DFT results

[PBE0-D3(BJ)] gas-phase reaction WF5(hmds) → WF5 + hmds, hmds: bis(trimethylsilyl)amido: W-N distance to the leaving ligand in the reactant = 1.900 Å, total Wiberg-Mayer bond order to the leaving ligand = 1.19, relaxed force constant of the bond that breaks = 414 N/m, Bader charge on the leaving ligand in the reactant = -0.21 e, electronic dissociation energy to unrelaxed fragments = 510 kJ/mol
[scalar-relativistic MP2] an isolated pair of neutral V and Tl atoms, lowest electronic state found, relative to the separate atoms (remark: not checked against measurements; lacks spin-orbit coupling, which matters here): interaction energy (1.6 Å apart) = 16.44 eV, interaction energy (1.8 Å apart) = 6.880 eV, interaction energy (2 Å apart) = 2.517 eV, interaction energy (2.2 Å apart) = 0.526 eV, interaction energy (2.4 Å apart) = -0.499 eV
[HSE06 on r²SCAN+rVV10 geometries] Gd-doped wurtzite Al0.67Sc0.33N with Gd on 2.08% of cation sites, stress-free, one quasi-random Al31Sc16GdN48 cell, uniform polarization reversal through the layered hexagonal structure (remark: not checked against measurements): switching barrier = 88.7 meV per formula unit
[hybrid DFT (HSE06)] corundum (alumina), Cl hopping between interstitial positions, path: the lowest for long-range travel, charge +1 (remark: a rival form or path lies close; not checked against measurements): lowest principal value of the saddle's elastic dipole less the ground state's orientation average (positive if it expands the crystal) = -16.4 eV, middle principal value of the saddle's elastic dipole less the ground state's orientation average (positive if it expands the crystal) = -2.9 eV, highest principal value of the saddle's elastic dipole less the ground state's orientation average (positive if it expands the crystal) = 11.9 eV
[transition-state theory on rev-vdW-DF2//r²SCAN+rVV10] Cu2O(100) with 5.6 bridging OH per 100 Å² (model for the native oxide on copper), reaction [C4H9O3P]H* + Hf(NMe2)4 → [C4H9O3P]Hf(NMe2)3* + HNMe2 (Hf(NMe2)4 = tetrakis(dimethylamido)hafnium) at a full inhibitor layer of butylphosphonic acid (bound by BuPO3H2 + OH* → PC4H10O3* + H2O; 5.6 per nm²), less one molecule per cell,, 1.43 nm² cell, gas at 10 Pa (remark: not checked against measurements; a higher saddle may lie on the way; a surface atom is drawn up, over an unknown barrier; from a constrained structure, not a true saddle; includes a rearrangement of the surface; the reference layer relaxed to a lower form; the top may be a constrained point on the way into the layer; with estimated vibrations): Arrhenius activation energy of the reaction from the adsorbed state (250 °C) = 2.49 eV, log10 of the rate constant of the reaction from the adsorbed state in s⁻¹ (250 °C) = -14.1, log10 of the reaction probability per collision (250 °C) = -28.2
[LAK with a full core hole on r²SCAN geometries] InGaZnO4 (amorphous), O atom (neighbours Ga at 1.87 Å (which has 4 O), Zn at 1.92 Å (3 O), Zn at 2.08 Å (4 O), Zn at 2.19 Å (5 O)), defect-free, quenched sample 8, 1 eV broadening, energy scale calibrated to ZnO's measured peak (remark: such values missed their lab check; a learned potential made the glass): onset of the O K-edge absorption (where the cross-section reaches 0.25 Mb) = 532.10 eV, centroid of the O K-edge absorption (over 528 to 548 eV) = 538.62 eV, peak energy of the O K-edge absorption (1st of 2 peaks) = 534.1 eV, peak energy of the O K-edge absorption (2nd of 2 peaks) = 542.1 eV
[r²SCAN-D4//ωB97X-D3(BJ)] gas-phase dissociative ionization e⁻ + Hf(CH2tBu)Cl3 → Hf(CH2tBu)Cl2⁺ (rearranged) + Cl + 2 e⁻ (remark: not checked against measurements): thermochemical threshold energy at 0 K = 11.48 eV
[LAK on r²SCAN geometries] amorphous In-Ga-Zn oxide (In:Ga:Zn = 1:1:4), Zn atom (bonded to 5 O; 2.46 Å from the defect) at interstitial H (charge -1; as H on metal; nearest metals Ga at 1.6 Å, In at 2.2 Å, Zn at 2.5 Å, In at 3.4 Å and Ga at 3.5 Å) (remark: such values missed their lab check; a learned potential made the glass; usually not the lowest form at this charge; includes a lasting rearrangement of the glass): quadrupole coupling C_Q of ⁶⁷Zn = -15.2 MHz